DFT results

[r2SCAN + transition-state theory] H interstitial in amorphous In-Ga-Zn-O (In:Ga:Zn = 1:3:2), 168-atom sample no. 2 (remark: a learned potential made the glass; the activation energy is too high, to judge by measurements): activation energy of the defect diffusion coefficient, charge +1, 100–400 °C = 1.31 eV, common logarithm of the pre-exponential diffusion constant D₀ in cm² s⁻¹, charge state +1, 100 to 400 °C = -0.9
[rev-vdW-DF2] gaseous CdC10H20N2S4, the monomer of Cd2(S2CNEt2)4, from the crystal with space group P21/c, 2 formula units per primitive cell: net dipole moment = 0.00 D, lowest harmonic vibrational frequency = 15 cm⁻¹
[BEEF-vdW on rev-vdW-DF2 geometries] clean monoclinic HfO2(001), ordered monolayer of the thiol C12H26S (R-SH → RS* + H*, R = dodecyl, H* on a surface anion) (remark: not checked against measurements; a small difference, which magnifies errors; at one density or more, includes a rearrangement of the surface): reaction energy ΔE_r per molecule inserted into the monolayer (from 2.53 to 3.79 molecules/nm², negative if downhill) = -1.3 eV
[DFT (LDA)] Ge-doped polar orthorhombic Hf0.5Zr0.5O2 (Pca2₁) with Ge on 6.25% of cation sites, (001) film at 0% biaxial strain, one quasi-random Hf15Zr15Ge2O64 cell, uniform polarization reversal through the tetragonal structure (remark: the same calculation in r2SCAN+rVV10 missed its lab check; the tetragonal structure is distorted; real films switch at far lower fields): intrinsic switching field from the maximum slope of the energy path, forward = 8.7 MV/cm, E_c (intrinsic, max. path slope, backward) = 9.9 MV/cm
[DFT-r2SCAN] InGaZnO4 (amorphous), 14 O atoms (those within 4 Å of the defect) at an O vacancy holding one H (charge -1; as H on metal; the missing O was bonded to 1 Ga and 3 Zn; nearest metals Zn at 1.8 Å, Zn at 1.9 Å, Zn at 2.0 Å, Ga at 3.0 Å and In at 3.3 Å) (remark: not checked against measurements; a learned potential made the glass; it may ionize in a larger cell; metals trap two of the electrons, and in HSE06 such forms are almost never as stable as charge +1; without the cell's charged background, about 0.2 eV higher per unit of positive charge): initial-state contribution to the mean oxygen 1s binding-energy shift from the same atoms in the absence of the defect = -0.29 eV
[r2SCAN+rVV10] wurtzite Al0.75Sc0.25N with Y on 16.7% of the cation sites, (0001) film at +2% biaxial strain, one quasi-random Al28Sc12Y8N48 cell, single domain (remark: this method missed its lab check): out-of-plane d33,f of a substrate-clamped film = 18.36 pm/V
[B3LYP-D4/C-PCM with 12 explicit outer waters] aqueous species Co(OH)4(H2O)2⁻, octahedral, singlet: mean cobalt–oxygen distance for coordinated OH⁻ = 1.906 angstrom, average cobalt–water bond length = 2.010 angstrom, average number of H-bonds donated to outer-shell waters = 6, mean number of hydrogen bonds donated to the solute by outer-shell water molecules = 8.5
[harmonic transition-state theory on optB88-vdW//rev-vdW-DF2] SiHI2* → SiHI* + I* on Ru/Si-terminated RuSi(110) with the CsCl structure (remark: the same calculation in rev-vdW-DF2 missed its lab check on barriers): 200 °C forward rate constant, log10(k/s⁻¹) = 9.1, 300 °C forward rate constant, log10(k/s⁻¹) = 9.7, 400 °C forward rate constant, log10(k/s⁻¹) = 10.2, log10 k_b (s⁻¹ per site, unit coverages) at 300 °C = 10.2
[transition-state theory on ωB97M-V//r2SCAN+rVV10] SiOCH, modeled as methylated amorphous SiO2 with 2.8 Si-CH3 and 1.4 OH per nm², reaction toluidine → C7H8N* + H* (by N-H scission, opening one of the surface's Si-O bonds; toluidine = p-toluidine), 1.45 nm² cell, gas at 10 Pa (remark: r2SCAN+rVV10 missed its lab check on sticking probabilities; one patch of a glass that a learned potential made; the product can fall back, so it assumes a further step that takes 1 s; the slab may have a lower form; with estimated vibrations): lg(r_net / s⁻¹) per site, competing pathways excluded, T = 150 °C = -19.4, lg(r_net / s⁻¹) per site, competing pathways excluded, T = 250 °C = -18.6, lg(r_net / s⁻¹) per site, competing pathways excluded, T = 350 °C = -18.0, lg(r_net / s⁻¹) per site, competing pathways excluded, T = 450 °C = -17.6
[DFT-HSE06] 4H-SiC [P6_3mc], interstitial cobalt atom, 4H polytype, charge 0, spin 1/2, about Cs symmetry (remark: this charge is never the stable one): combined contribution of all carbon atoms to the net spin magnetisation = 0.14 electrons, combined contribution of all cobalt atoms to the net spin magnetisation = 0.87 electrons, combined contribution of all silicon atoms to the net spin magnetisation = -0.01 electrons
[DFT-r2SCAN] Os [P6_3/mmc], freestanding [2-1-10]-oriented nanowire, 2.12 nm in diameter,, 69 atoms per repeat (remark: not checked against measurements): energy per atom relative to the bulk crystal at 0 K = 0.614 eV/atom, excess energy per unit nominal surface area at 0 K = 3.71 J/m^2
[DFT-r2SCAN] amorphous gallium-zinc oxide (1:2 Ga:Zn), Ga atom (bonded to 4 O; 3.27 Å from the defect) at interstitial H (charge +1; as a hydroxyl; nearest metals Zn at 2.3 Å, Ga at 2.4 Å, Ga at 2.8 Å, Zn at 3.0 Å and Zn at 3.1 Å) (remark: such values missed their lab check; a learned potential made the glass; includes a lasting rearrangement of the glass): nuclear quadrupole coupling constant C_Q of ⁷¹Ga = -20.3 MHz, EFG tensor asymmetry = 0.51
[PBEsol ΔSCF on r2SCAN+rVV10 geometries] bare Co(0001), surface Co atom (bonded to 9 Co, and to C of the adsorbate; level with the adsorbate-free surface's top heavy atom) beside reacted PhSH (split into C6H5S (on Co) and H (on Co)), coverage 1.19 per nm² (remark: its lab check passed, but had no case like this; other products may be lower; about the mean of a spin-split line): E_B(Co 2p3/2) − E_B(substrate Co 2p3/2) = -0.19 eV
[r2SCAN on r2SCAN+rVV10 geometries] clean (111) surface of copper, Br atom (bonded to Ti, and to 2 Cu of the surface; one of 2 alike) of intact adsorbed TiBr4, coverage 1.14 per nm²: atoms-in-molecules (AIM) charge on Br in the ground state = -0.53 e, final-state Bader charge of Br, including the core-hole charge = -0.02 e, gain in QTAIM electron population of the adsorbate due to the core hole (exaggerates the charge transfer) = 0.65
[transition-state theory on rev-vdW-DF2//r2SCAN+rVV10] amorphous Si3N4 with 4.3 F and 4.3 NH per nm², reaction F* + HfCl4 → Cl* + HfFCl3, 1.16 nm² cell, gas at 10 Pa (remark: this method missed its lab check on sticking probabilities; its edge-sharing tetrahedra may be unusually reactive; one patch of a glass that a learned potential made; the slab has a lower form): log10 of the first-order rate constant for reaction of the adsorbed species, in s⁻¹, at 250 °C = 1.7
[DFT-HSE06] CsCl-type CdY, r2SCAN structure: ballistic-limit conductance per cross-sectional area, current crossing the (001) plane = 0.520 ×10¹⁵ S/m², ballistic-limit conductance per cross-sectional area, current crossing the (110) plane = 0.591 ×10¹⁵ S/m², ballistic-limit conductance per cross-sectional area, current crossing the (111) plane = 0.605 ×10¹⁵ S/m²